Crystal  Space group  System  Theory  Remark  Result
4H-Ag  P6₃/mmc, No. 194  -  r2SCAN meta-GGA  -  density of states within about 0.4 eV of the Fermi level 0.267 states/eV per atom
Au2AgCuIn  R3m  (11-20) surface, 7.4 Å film  PET-MAD-S 1.6 (machine-learned potential)  -  surface energy 0.76 J/m2
MgZn₅S₅Te  P3m1, No. 156  point defect Br_S (site 5 of 5), substituted fraction x = 1/15  HSE06 hybrid DFT  -  calculated widest gap near the Fermi level 0.846 eV; calculated gap between filled and empty levels 0.000 eV
K2PbMoWO8  R3m  -  r2SCAN meta-GGA  -  hole mass (harmonic mean over directions) 1.076 m_e; energy of mixing from K2PbMo2O8 and K2PbW2O8 in the R-3m structure 0.135 meV/atom
Sr₇In₃O₂  P2/m, No. 10  point defect v_Sr⁰ (site 4 of 4), relative to the pure elements, supercell of 24 atoms  r2SCAN+SOC  -  formation energy 1.31 eV
Sc6Sn2N  Fm-3m  -  DFT (PBEsol)  -  volume 19.5 Å³/atom
ScIn₂Al₂N₅  Cm, No. 8  -  r2SCAN+SOC  -  volume 13.1 Å³/atom
BaCaAu₂As₂  P3̄m1, No. 164  (112̄0) facet, 11.1 Å slab  HSEsol+SOC  doubtful: it includes the strain energy of another functional's geometry  surface energy 0.86 J/m2
BaZnAl₃  -  thin (100)-oriented layer, ~13 Å thick, outermost Zn replaced by Mg  DFT (PBEsol)  -  mean distance to the nearest neighbour 2.805 Å; height between the outermost atoms 11.60 Å; distance from a replaced site to the nearest atom of the rest of the film 2.766 Å
Mg2MnSe3  Imm2  -  HSE12  not the ground state  calculated band gap 3.13 eV
Mg₆PtAg₂  P3̄m1, No. 164  (101̄0) facet, 8.1 Å slab  PET-OMat-S (machine-learned potential)  doubtful: the cells may differ in a second way, such as a distortion that only some of them made, so their differences needn't come from the stated change  surface energy 0.77 J/m2
UFeAs₂  P4/nmm, No. 129  point defect Co_Fe, 25% Co substitution  r2SCAN meta-GGA  doubtful  density of states within about 0.4 eV of the Fermi level 0.603 states/eV per atom; spin polarisation near the Fermi level -51.50 %; net spin moment of the cell 1.044 μB; largest spin moment on one atom 2.390 μB
Ni₃Au₂CuSn₂  Pm, No. 6  point defect Cu_Ni⁰ (site 3 of 3), relative to the pure elements, supercell of 32 atoms  optB88-vdW  doubtful: it includes the strain energy of another functional's geometry  formation energy 0.23 eV
NbRhAl₂  P4/mmm, No. 123  (110) facet, 10.4 Å slab  PET-OMAD-S (machine-learned potential)  -  surface energy 1.87 J/m2
MgSnO2  Aem2  neutral F interstitial, 32-atom cell  HLE17  -  calculated widest gap near the Fermi level 2.086 eV; calculated gap between filled and empty levels 0.000 eV
K₃BP₂  C2/c, No. 15  (110) facet, 12.3 Å slab  r2SCAN+D3(BJ)  -  calculated smallest direct gap 1.927 eV
LiCuAg₂Cl₄  I4̄2m, No. 121  -  SOGGA  -  hole mass (harmonic mean over directions) 2.127 m_e; median energy of the optical transitions 7.868 eV; energy of mixing from LiAg3Cl4 and LiCu3Cl4 in the I-42m structure 3.432 meV/atom
AgCuF₆  R3̄, No. 148  (101̄0) facet, 4.5 Å slab  vdW-DF-C09  -  calculated smallest direct gap 0.503 eV
ordered Mg₁.₇₅Cd₀.₂₅Si  P4̄3m, No. 215  -  PET-OMAD-S (machine-learned potential)  -  formation energy -0.12 eV/atom
In₂Ga₂SSe₃  P1, No. 1  point defect v_Ga⁰ (site 3 of 4), relative to the pure elements, supercell of 32 atoms  DFT-LDA  doubtful: it includes the strain energy of another functional's geometry  formation energy 2.32 eV
B₄PAsSb₂  I4̄2m, No. 121  point defect v_Sb⁰, relative to the pure elements, supercell of 32 atoms  r2SCAN meta-GGA  -  formation energy 4.55 eV
CaMoO4  I41/amd  Nb substituting for Mo, 1 in 6  DFT (PBEsol)  -  substitution energy 1.04 eV
NiSbAs  Pmn2₁, No. 31  (100) facet, 9.3 Å slab  WC  doubtful: it includes the strain energy of another functional's geometry  surface energy 1.09 J/m2
K2NiF4-type Ca₂SiO₄  -  point defect Au_Si, substituted fraction x = 1/5  PET-OMat-S (machine-learned potential)  -  substitution energy 10.29 eV